Relaxed structures from a DFT study of interstitial C near the interface of amorphous HfO2 on amorphous InGaZn4O7

They can include metastable forms and reference structures, such as a clean host or a free molecule. Learned potentials proposed many of the starting structures, and made any amorphous part.

A periodic cell (CGa11Hf40In11O157Zn44, charge +2), relaxed in r2SCAN:
264
Lattice="11 0 0 0 11 0 0 0 26.5684" pbc="T T T"
O 4.488 8.658 0.067
O 2.931 6.574 0.637
O 0.135 7.213 0.552
O 6.584 8.782 0.817
O 9.562 9.453 0.834
In 1.55 2.409 0.894
Zn 1.956 8.24 0.887
Zn 10.934 10.859 0.991
Zn 7.367 6.868 1.094
Zn 6.228 1.862 1.173
C 5.239 8.926 1.211
O 6.062 5.441 1.337
O 1.723 10.026 1.274
O 1.377 4.426 1.414
O 5.088 10.308 1.433
In 7.812 10.311 1.706
O 10.876 1.575 2.021
Zn 4.372 6.17 1.95
Zn 10.126 7.922 2.211
O 4.866 8.126 2.231
Zn 3.276 10.795 2.202
O 7.846 1.295 2.311
O 2.699 1.663 2.482
O 5.532 2.924 2.597
O 8.844 4.058 2.678
Zn 6.866 4.286 2.729
O 8.417 7.17 2.667
Ga 9.302 2.31 2.799
Zn 1.466 5.194 3.149
In 3.788 3.166 3.64
O 3.471 5.585 3.564
O 0.11 6.52 3.596
Zn 1.022 1.819 3.726
O 7.038 9.917 3.702
Zn 5.458 8.785 3.941
O 10.28 9.171 3.911
O 4.112 10.379 4.029
In 9 5.707 4.097
O 1.775 3.555 4.315
Zn 5.849 0.441 4.353
O 10.015 1.867 4.521
O 2.266 8.277 4.527
O 7.023 4.92 4.595
Ga 0.438 7.94 4.746
Zn 8.341 8.896 4.792
Zn 10.244 10.945 4.758
Ga 3.404 6.793 4.997
O 1.349 0.263 5.091
O 4.992 2.099 5.074
Ga 2.774 9.968 5.218
O 5.081 7.543 5.415
Zn 6.362 3.398 5.523
O 8.267 7.201 5.671
Zn 1.024 4.622 5.835
O 10.047 4.964 5.822
Zn 9.579 3.064 6.106
Zn 6.553 6.173 6.122
O 8.95 10.356 6.119
O 6.046 10.863 6.337
O 2.402 5.99 6.358
Ga 1.227 1.347 6.646
O 0.146 7.901 6.56
O 7.786 2.422 6.715
Zn 4.701 1.293 6.806
Zn 5.348 9.05 6.845
Ga 7.724 0.506 6.932
O 0.512 3.008 6.893
O 5.386 4.623 6.888
O 3.346 9.453 6.913
In 9.487 6.567 7.331
O 2.877 1.087 7.417
Zn 10.324 9.555 7.444
O 0.063 0.366 7.681
Zn 3.725 5.177 7.656
Zn 1.847 7.548 7.758
O 7.694 5.511 7.984
O 6.333 8.281 8.315
In 6.643 3.646 8.418
O 5.246 2.043 8.517
Ga 2.676 10.443 8.488
O 7.694 0.261 8.737
Zn 0.651 3.892 8.702
O 10.812 5.644 8.713
O 9.421 8.387 8.756
O 1.365 9.151 8.807
O 2.612 4.121 8.947
O 3.42 6.896 8.885
Zn 3.325 2.331 9.238
Ga 0.238 0.949 9.435
Zn 4.631 8.329 9.462
Zn 5.756 0.553 9.639
In 6.765 6.438 9.613
O 4.204 10.234 9.604
O 2.041 0.774 9.841
O 10.68 2.626 9.803
In 7.722 9.341 9.787
O 5.335 4.906 10.023
Zn 8.29 1.369 10.412
O 7.388 3.136 10.421
In 10.937 8.976 10.387
O 10.088 10.918 10.382
In 3.287 5.508 10.511
Ga 10.328 5.934 10.451
O 6.074 8.008 10.837
O 8.473 6.14 10.872
O 4.09 2.091 11.06
O 0.583 7.127 11.075
O 6.932 10.994 11.097
Zn 5.59 3.361 11.354
O 8.952 8.888 11.511
In 3.331 10.995 11.536
Zn 8.451 4.283 11.633
O 10.445 4.574 11.717
Zn 10.79 2.647 11.762
O 1.58 9.806 11.93
O 2.283 4.602 12.124
O 3.73 6.901 12.128
Zn 2.089 7.971 12.18
Zn 9.377 10.667 12.246
O 9.097 1.637 12.295
Zn 2.762 2.68 12.41
Zn 8.315 7.39 12.534
Ga 5.191 7.972 12.542
O 4.713 9.751 12.589
Zn 6.378 10.803 12.935
O 1.028 1.842 12.982
Zn 0.576 5.472 13.071
O 5.153 4.021 13.164
O 6.551 7.053 13.411
O 3.718 0.955 13.473
O 8.2 4.139 13.569
Zn 3.511 5.145 13.619
Zn 1.037 10.892 13.681
O 6.553 1.631 13.783
O 1.38 7.154 13.783
Ga 8.277 2.304 13.853
Zn 6.493 5.11 13.948
O 9.551 6.691 13.883
O 10.2 10.012 13.875
Zn 10.738 8.162 14.306
O 7.144 9.609 14.287
O 2.97 3.23 14.423
O 10.944 4.301 14.647
Zn 4.076 10.279 14.601
Hf 4.817 2.249 14.668
O 4.505 8.245 14.758
O 2.169 9.768 14.889
Hf 1.14 2.717 14.972
O 9.311 1.56 15.185
Hf 9.283 5.281 15.326
O 3.112 5.793 15.426
Hf 2.564 7.748 15.408
Hf 8.728 10.361 15.352
Hf 6.5 7.866 15.505
O 0.959 0.902 15.635
O 7.261 5.917 15.6
O 4.757 0.713 16.027
O 5.128 3.792 16.036
O 8.459 8.371 16.1
O 8.201 3.791 16.242
O 0.625 7.994 16.155
O 7.516 0.5 16.525
O 10.212 10.045 16.632
O 1.838 3.334 16.816
Hf 1.286 10.3 16.853
O 5.378 6.576 17.01
O 5.878 9.115 17.013
Hf 3.398 4.643 17.069
O 9.8 6.048 17.134
Hf 8.729 2.083 17.205
O 2.872 8.789 17.199
Hf 6.588 4.738 17.34
Hf 10.062 8.068 17.431
Hf 5.838 0.081 17.642
O 1.952 0.688 18.103
O 10.257 3.533 18.072
Hf 4.457 7.952 18.153
O 10.156 1.061 18.297
O 7.246 2.898 18.329
O 2.95 6.223 18.286
Hf 0.925 2.308 18.485
O 4.88 4.288 18.49
O 0.284 9.418 18.65
O 7.676 5.872 18.769
O 8.719 8.683 18.91
O 7.505 0.315 18.983
O 4.728 9.888 18.967
O 5.079 1.506 19.201
O 2.31 3.789 19.236
Hf 9.58 5.117 19.159
O 0.288 6.864 19.337
Hf 9.365 10.623 19.538
O 5.575 7.378 19.804
Hf 1.865 5.7 20.011
Hf 4.176 3.231 20.05
Hf 7.629 7.58 20.168
Hf 7.203 2.008 20.269
Hf 1.046 8.775 20.349
O 8.632 3.66 20.393
O 0.635 1.999 20.51
Hf 4.343 10.98 20.545
O 2.744 7.585 20.597
O 2.39 10.305 20.591
O 10.951 4.675 20.725
O 8.97 1.138 20.842
O 9.004 6.407 20.913
O 10.878 10.363 21.049
O 5.884 3.427 21.1
O 3.329 1.676 21.202
O 3.574 5.041 21.165
O 8.376 9.541 21.301
O 6.175 0.513 21.385
Hf 10.022 2.747 21.523
Hf 4.666 7.382 21.633
Hf 1.572 0.728 21.826
O 4.742 9.425 21.856
O 6.74 7.915 22.063
O 10.929 8.024 22.08
O 1.378 5.989 22.321
Hf 10.231 5.88 22.412
Hf 6.696 9.973 22.528
O 7.813 2.526 22.7
O 5.681 5.91 22.709
Hf 9.894 9.905 22.834
Hf 6.498 4.089 22.936
O 10.804 1.145 22.953
O 1.704 3.286 22.967
O 1.61 9.767 23.042
Hf 2.916 4.721 23.073
O 10.257 3.937 23.18
O 8.239 5.492 23.397
O 3.514 7.299 23.359
Hf 1.486 7.763 23.466
O 4.581 3.543 23.624
O 8.24 10.858 23.603
O 2.311 1.037 23.802
O 8.814 8.281 23.805
Hf 7.111 7.078 24.049
O 5.654 0.737 24.192
O 6.059 8.948 24.375
Hf 0.458 2.501 24.482
O 10.976 6.73 24.505
Hf 7.73 1.562 24.553
Hf 3.95 1.999 24.816
O 10.783 9.647 24.76
Zn 9.05 4.198 24.868
O 2.502 5.634 24.887
O 7.107 3.606 24.963
Hf 1.787 10.496 25.024
O 9.476 2.116 25.112
O 5.609 6.179 25.296
O 2.203 8.464 25.314
Hf 3.89 7.106 25.408
O 2.296 2.979 25.602
Hf 9.82 8.082 25.632
O 10.851 4.159 25.706
Hf 5.534 10.359 25.716
O 3.638 0.093 25.752
O 8.193 6.938 25.899
O 0.725 0.932 26.016
Zn 5.838 4.397 26.254
O 7.095 0.475 26.404
O 5.005 2.612 26.39
Hf 1.074 5.54 26.351

A periodic cell (CGa11Hf40In11O157Zn44, charge +4), relaxed in HSE06:
264
Lattice="11 0 0 0 11 0 0 0 26.5684" pbc="T T T"
O 4.522 8.668 0.209
O 0.145 7.273 0.645
O 2.964 6.566 0.66
In 1.487 2.435 0.893
Zn 1.961 8.249 0.904
O 6.589 8.665 0.891
O 9.486 9.504 0.95
Zn 10.929 10.852 0.971
Zn 7.577 6.677 1.131
C 5.372 8.408 1.144
O 6.136 5.418 1.318
O 1.762 10.048 1.281
Zn 5.685 1.855 1.427
O 1.355 4.439 1.422
O 5.303 10.966 1.377
In 7.664 10.484 1.666
Zn 4.34 5.832 1.935
O 10.786 1.572 2.026
Zn 3.409 10.87 2.025
O 4.968 7.886 2.221
Zn 10.084 8.007 2.261
O 7.652 1.38 2.496
O 2.639 1.682 2.486
O 5.226 3.298 2.579
O 8.822 4.036 2.748
O 8.47 7.095 2.742
Ga 9.221 2.275 2.84
Zn 6.856 4.272 2.771
Zn 1.426 5.17 3.152
O 3.402 5.55 3.607
Zn 0.954 1.767 3.688
O 0.103 6.431 3.748
O 7.039 9.825 3.666
In 3.646 3.123 3.771
Zn 5.459 8.72 3.928
O 4.119 10.286 3.934
O 10.301 9.127 3.993
In 8.998 5.657 4.165
Zn 5.85 0.349 4.312
O 1.688 3.503 4.353
O 9.986 1.814 4.543
O 2.233 8.257 4.586
O 7.021 4.865 4.65
Ga 0.426 7.881 4.827
Zn 8.341 8.857 4.798
Zn 10.245 10.909 4.82
O 4.989 2.036 5.032
Ga 3.35 6.768 5.019
O 1.367 0.266 5.088
Ga 2.785 9.966 5.156
O 5.027 7.511 5.409
Zn 6.338 3.346 5.561
O 8.224 7.172 5.706
Zn 0.945 4.604 5.854
O 9.973 4.911 5.9
Zn 9.551 2.998 6.147
Zn 6.515 6.136 6.131
O 8.925 10.321 6.137
O 2.354 5.912 6.331
O 6.041 10.806 6.298
Ga 1.23 1.337 6.649
O 0.081 7.843 6.619
O 7.754 2.36 6.718
Zn 4.696 1.213 6.79
Ga 7.687 0.452 6.944
O 0.487 2.979 6.915
O 5.351 4.584 6.905
Zn 5.277 9.004 6.924
O 3.38 9.599 6.863
O 2.871 1.14 7.423
In 9.421 6.548 7.366
Zn 10.299 9.529 7.494
O 0.052 0.352 7.657
Zn 3.686 5.187 7.663
O 7.663 5.477 8.028
Zn 1.614 7.351 7.969
O 6.198 8.2 8.376
O 5.258 2.009 8.489
In 6.568 3.661 8.471
Ga 2.661 10.418 8.479
O 7.64 0.192 8.736
Zn 0.66 3.905 8.718
O 10.905 5.729 8.686
O 3.341 6.837 8.832
O 9.357 8.361 8.774
O 1.32 9.146 8.787
O 2.611 4.106 8.982
Zn 3.319 2.306 9.216
Ga 0.231 0.957 9.407
Zn 5.734 0.51 9.636
In 6.774 6.467 9.64
O 4.173 10.203 9.618
Zn 4.54 8.254 9.698
O 2.024 0.749 9.805
O 10.689 2.632 9.787
In 7.717 9.338 9.854
O 5.355 4.927 10.033
O 10.058 10.953 10.349
Zn 8.271 1.365 10.429
O 7.378 3.139 10.415
Ga 10.359 5.982 10.441
In 10.933 9.037 10.415
In 3.31 5.515 10.514
O 8.514 6.132 10.839
O 6.265 8.058 10.902
O 4.076 2.101 11.038
O 0.597 7.187 11.017
O 6.936 0.021 11.105
Zn 5.586 3.347 11.387
In 3.327 0.017 11.543
O 9.015 8.912 11.525
Zn 8.502 4.29 11.613
O 3.79 7.323 11.58
O 10.52 4.601 11.669
Zn 10.794 2.655 11.754
O 1.557 9.882 11.93
Zn 2.081 8.029 12.136
O 2.423 4.706 12.2
O 9.105 1.66 12.294
Zn 9.416 10.696 12.265
Zn 2.782 2.702 12.437
Zn 8.325 7.406 12.527
Ga 5.212 8.037 12.586
O 4.747 9.822 12.595
O 1.042 1.89 12.975
Zn 6.404 10.844 12.956
Zn 0.577 5.491 13.097
O 5.163 4.016 13.191
O 6.558 7.036 13.393
O 3.736 0.993 13.45
O 8.225 4.145 13.537
O 1.452 7.169 13.729
Zn 1.046 10.906 13.711
O 6.576 1.652 13.807
Zn 3.518 4.99 13.826
Ga 8.299 2.322 13.867
Zn 6.53 5.107 13.939
O 9.591 6.685 13.863
O 10.211 10.016 13.885
Zn 10.768 8.161 14.3
O 7.172 9.602 14.277
O 2.956 3.177 14.475
O 10.943 4.307 14.64
O 4.513 8.163 14.623
Zn 4.08 10.29 14.585
Hf 4.832 2.229 14.702
O 2.206 9.758 14.892
Hf 1.107 2.701 14.998
O 9.328 1.566 15.187
Hf 9.293 5.296 15.343
Hf 2.578 7.74 15.4
Hf 8.745 10.345 15.371
O 3.068 5.777 15.514
Hf 6.519 7.857 15.499
O 0.969 0.867 15.607
O 7.276 5.915 15.595
O 4.775 0.684 16.016
O 5.093 3.791 16.053
O 0.64 7.967 16.127
O 8.475 8.36 16.099
O 8.201 3.796 16.228
O 7.543 0.483 16.544
O 10.244 10.021 16.628
O 1.795 3.313 16.829
Hf 1.311 10.288 16.862
O 5.401 6.585 17.004
O 5.853 9.112 16.971
Hf 8.741 2.092 17.202
Hf 3.365 4.606 17.155
O 9.822 6.045 17.15
O 2.903 8.764 17.179
Hf 6.582 4.731 17.343
Hf 10.088 8.064 17.436
Hf 5.854 0.062 17.652
O 1.941 0.693 18.096
O 10.245 3.513 18.058
Hf 4.478 7.937 18.161
O 10.144 1.046 18.304
O 7.242 2.87 18.312
O 2.981 6.225 18.335
Hf 0.904 2.297 18.511
O 4.889 4.266 18.508
O 0.32 9.405 18.643
O 7.67 5.85 18.76
O 8.744 8.665 18.911
O 7.487 0.271 19.006
O 4.749 9.871 18.971
O 5.089 1.487 19.219
O 2.331 3.794 19.209
Hf 9.547 5.084 19.163
O 0.334 6.893 19.385
Hf 9.359 10.609 19.548
O 5.6 7.39 19.83
Hf 1.881 5.705 20.035
Hf 4.181 3.213 20.075
Hf 7.647 7.602 20.198
Hf 7.192 1.978 20.265
O 8.63 3.629 20.372
Hf 1.048 8.757 20.36
O 0.622 1.998 20.532
O 2.747 7.575 20.648
O 2.398 10.287 20.616
Hf 4.352 10.959 20.556
O 10.942 4.674 20.719
O 8.958 1.112 20.841
O 9.004 6.386 20.891
O 5.891 3.403 21.109
O 10.874 10.338 21.055
O 3.328 1.655 21.197
O 3.576 5.018 21.177
O 8.376 9.501 21.306
O 6.168 0.499 21.418
Hf 9.983 2.719 21.549
Hf 4.683 7.384 21.654
Hf 1.57 0.717 21.827
O 4.753 9.414 21.881
O 6.75 7.911 22.11
O 10.914 8 22.124
Hf 10.244 5.862 22.372
O 1.375 5.984 22.356
Hf 6.703 9.965 22.566
O 7.871 2.547 22.689
O 5.691 5.908 22.755
Hf 6.528 4.082 22.928
Hf 9.913 9.904 22.859
O 10.82 1.147 22.963
O 1.752 3.298 23.005
Hf 2.951 4.739 23.091
O 1.554 9.762 23.069
O 10.29 3.941 23.175
O 8.271 5.526 23.397
O 3.507 7.267 23.369
Hf 1.481 7.759 23.488
O 8.268 10.895 23.539
O 4.601 3.55 23.633
O 2.322 1.028 23.803
O 8.806 8.331 23.884
Hf 7.12 7.088 24.082
O 5.686 0.778 24.267
Hf 0.483 2.522 24.48
O 6.049 8.963 24.454
Hf 7.779 1.55 24.578
O 0.021 6.788 24.616
Hf 3.949 2.01 24.815
Zn 9.08 4.208 24.847
O 10.788 9.682 24.828
O 7.136 3.607 24.93
O 2.52 5.641 24.923
Hf 1.796 10.514 25.039
O 9.513 2.16 25.119
O 2.268 8.489 25.333
O 5.623 6.233 25.351
Hf 3.881 7.106 25.4
O 2.3 2.963 25.629
O 10.885 4.19 25.712
Hf 9.82 8.134 25.683
O 3.639 0.1 25.768
Hf 5.578 10.44 25.803
O 8.243 6.906 25.93
O 0.733 0.947 26.045
Zn 5.89 4.39 26.216
O 7.343 0.306 26.266
O 4.999 2.66 26.376
Hf 1.062 5.591 26.358

A periodic cell (CGa11Hf40In11O157Zn44, charge +4), relaxed in HSE06:
264
Lattice="11 0 0 0 11 0 0 0 26.5684" pbc="T T T"
O 4.486 8.671 0.287
O 2.931 6.578 0.659
O 0.086 7.279 0.679
In 1.447 2.485 0.872
Zn 1.914 8.256 0.917
O 6.58 8.666 0.879
Zn 7.525 6.65 1.048
O 9.448 9.491 0.99
Zn 10.876 10.877 0.951
O 1.733 10.087 1.142
C 5.368 8.403 1.19
O 6.109 5.404 1.308
O 1.294 4.477 1.42
O 5.322 10.979 1.391
Zn 5.703 1.871 1.459
In 7.632 10.505 1.685
Zn 4.294 5.783 1.891
O 10.758 1.592 2.015
Zn 3.372 10.898 2.005
O 5.033 7.87 2.279
Zn 9.945 8.013 2.309
O 7.651 1.435 2.422
O 2.584 1.721 2.448
O 5.179 3.344 2.562
O 8.803 4.086 2.731
Ga 9.205 2.316 2.813
Zn 6.829 4.274 2.777
O 8.187 7.111 2.815
Zn 1.408 5.201 3.153
O 3.369 5.575 3.561
Zn 0.933 1.806 3.674
O 0.007 6.487 3.66
Zn 6.448 7.845 3.717
O 7.124 9.729 3.675
In 3.639 3.047 3.783
O 3.924 10.514 3.889
O 10.288 9.152 3.998
In 8.996 5.643 4.191
Zn 5.722 0.003 4.319
O 1.69 3.533 4.353
O 9.959 1.871 4.524
O 2.239 8.256 4.512
O 7.02 4.888 4.664
Ga 0.436 7.891 4.782
Zn 10.266 10.966 4.804
Ga 3.453 6.827 4.918
O 5.008 2.019 5.02
Zn 8.441 8.977 4.982
O 1.302 0.276 5.093
Ga 2.756 9.97 5.126
O 5.195 7.442 5.294
Zn 6.327 3.33 5.528
O 8.256 7.199 5.692
Zn 1.015 4.631 5.88
O 10.027 4.938 5.895
Zn 9.577 3.024 6.153
O 8.986 10.414 6.188
O 2.433 5.993 6.274
Zn 6.545 6.087 6.251
O 6.053 10.773 6.308
O 0.134 7.869 6.585
Ga 1.236 1.342 6.654
O 7.763 2.393 6.737
Zn 4.725 1.232 6.759
Zn 5.307 8.934 6.81
O 3.334 9.443 6.827
O 0.525 2.997 6.91
O 5.348 4.529 6.917
Ga 7.679 0.492 6.955
O 2.896 1.058 7.368
In 9.466 6.565 7.375
Zn 10.385 9.554 7.519
Zn 3.696 5.193 7.637
O 0.067 0.389 7.687
Zn 1.873 7.566 7.73
O 7.648 5.495 7.985
O 6.218 8.176 8.319
O 5.253 1.988 8.486
In 6.577 3.639 8.465
Ga 2.699 10.432 8.458
O 7.648 0.203 8.741
Zn 0.652 3.885 8.734
O 10.771 5.613 8.714
O 9.386 8.373 8.745
O 3.399 6.855 8.796
O 1.34 9.182 8.758
O 2.614 4.112 8.957
Zn 3.348 2.323 9.226
Ga 0.263 0.95 9.443
Zn 5.748 0.499 9.639
In 6.772 6.457 9.63
Zn 4.58 8.264 9.649
O 4.191 10.201 9.598
O 2.068 0.775 9.796
O 10.696 2.614 9.818
In 7.74 9.335 9.836
O 5.352 4.923 10.026
Zn 8.28 1.365 10.435
O 7.379 3.137 10.409
In 10.956 9.003 10.402
O 10.089 10.921 10.354
In 3.299 5.532 10.488
Ga 10.342 5.954 10.456
O 8.492 6.121 10.849
O 6.263 8.068 10.866
O 4.091 2.104 11.049
O 0.606 7.154 11.004
O 6.955 0.007 11.105
Zn 5.586 3.362 11.389
In 3.335 0.014 11.539
O 9.025 8.886 11.508
Zn 8.489 4.283 11.625
O 3.792 7.314 11.572
O 10.503 4.591 11.703
Zn 10.788 2.652 11.781
O 1.567 9.872 11.912
Zn 2.086 8.019 12.134
O 2.425 4.705 12.181
O 9.103 1.644 12.298
Zn 9.421 10.672 12.254
Zn 2.782 2.701 12.432
Zn 8.328 7.397 12.528
Ga 5.216 8.035 12.561
O 4.754 9.817 12.58
O 1.048 1.878 12.981
Zn 6.407 10.84 12.954
Zn 0.577 5.489 13.106
O 5.163 4.017 13.194
O 6.553 7.039 13.38
O 3.735 0.981 13.453
O 8.217 4.136 13.546
O 1.451 7.168 13.727
Zn 1.047 10.902 13.709
O 6.57 1.646 13.807
Zn 3.513 4.991 13.814
Ga 8.293 2.312 13.868
Zn 6.525 5.109 13.944
O 9.589 6.682 13.869
O 10.212 10.011 13.881
Zn 10.767 8.157 14.307
O 7.173 9.599 14.277
O 2.955 3.176 14.464
O 10.942 4.303 14.649
O 4.512 8.172 14.626
Zn 4.078 10.284 14.585
Hf 4.828 2.225 14.704
O 2.2 9.755 14.888
Hf 1.11 2.699 15.004
O 9.323 1.562 15.19
Hf 9.29 5.292 15.348
Hf 2.578 7.739 15.4
Hf 8.746 10.345 15.373
O 3.066 5.774 15.508
Hf 6.515 7.861 15.497
O 0.969 0.867 15.615
O 7.271 5.919 15.592
O 4.773 0.682 16.019
O 5.086 3.787 16.055
O 0.641 7.957 16.131
O 8.473 8.361 16.102
O 8.195 3.797 16.235
O 7.542 0.476 16.549
O 10.249 10.016 16.622
O 1.802 3.31 16.832
Hf 1.313 10.286 16.866
O 5.389 6.58 17.002
O 5.854 9.108 16.978
Hf 8.736 2.09 17.205
Hf 3.365 4.61 17.156
O 9.818 6.045 17.153
O 2.904 8.764 17.177
Hf 6.575 4.73 17.346
Hf 10.086 8.065 17.438
Hf 5.849 0.06 17.657
O 1.939 0.689 18.106
O 10.241 3.509 18.059
Hf 4.476 7.935 18.163
O 10.137 1.041 18.305
O 7.235 2.864 18.314
O 2.978 6.228 18.343
Hf 0.899 2.293 18.516
O 4.882 4.264 18.512
O 0.319 9.405 18.644
O 7.66 5.846 18.755
O 8.742 8.666 18.913
O 7.476 0.266 19.012
O 4.735 9.872 18.972
O 5.079 1.485 19.224
O 2.323 3.795 19.214
Hf 9.533 5.081 19.16
O 0.332 6.896 19.393
Hf 9.351 10.608 19.557
O 5.596 7.396 19.837
Hf 1.875 5.703 20.043
Hf 4.17 3.209 20.078
Hf 7.641 7.618 20.207
Hf 7.183 1.976 20.269
O 8.622 3.63 20.371
Hf 1.034 8.755 20.365
O 0.616 1.992 20.534
O 2.389 10.278 20.65
Hf 4.342 10.956 20.561
O 10.934 4.676 20.715
O 2.735 7.573 20.666
O 8.95 1.115 20.841
O 8.994 6.388 20.883
O 5.881 3.404 21.107
O 10.861 10.333 21.063
O 3.321 1.651 21.205
O 3.566 5.013 21.192
O 8.363 9.5 21.31
O 6.159 0.496 21.422
Hf 9.978 2.718 21.547
Hf 4.675 7.384 21.661
Hf 1.562 0.719 21.847
O 4.747 9.414 21.886
O 6.741 7.914 22.123
O 10.904 7.989 22.131
Hf 10.235 5.863 22.36
O 1.368 5.975 22.369
Hf 6.69 9.973 22.583
O 7.857 2.545 22.685
O 5.682 5.909 22.766
Hf 6.519 4.078 22.925
Hf 9.918 9.903 22.877
O 10.805 1.155 22.963
O 1.742 3.278 22.983
Hf 2.936 4.721 23.104
O 1.481 9.768 23.109
O 10.283 3.945 23.169
O 8.266 5.529 23.387
O 3.511 7.297 23.38
Hf 1.484 7.756 23.491
O 8.266 10.9 23.535
O 4.595 3.54 23.636
O 2.309 1.012 23.827
O 8.794 8.338 23.898
Hf 7.107 7.082 24.077
O 5.683 0.75 24.266
Hf 0.474 2.526 24.473
O 6.016 8.94 24.478
Hf 7.767 1.544 24.583
O 0.023 6.816 24.639
Hf 3.946 1.995 24.822
Zn 9.071 4.21 24.838
O 7.125 3.609 24.924
O 2.514 5.666 24.919
O 10.743 9.727 24.888
O 9.497 2.175 25.115
Hf 1.773 10.518 25.099
O 2.249 8.488 25.34
O 5.615 6.236 25.365
Hf 3.879 7.133 25.409
O 2.306 2.981 25.612
O 10.887 4.2 25.699
Hf 9.808 8.152 25.7
O 3.638 0.102 25.788
Hf 5.572 10.429 25.829
O 8.256 6.875 25.916
O 0.703 0.993 26.043
Zn 5.861 4.374 26.198
O 7.352 0.282 26.252
Hf 1.036 5.627 26.348
O 5.008 2.636 26.379
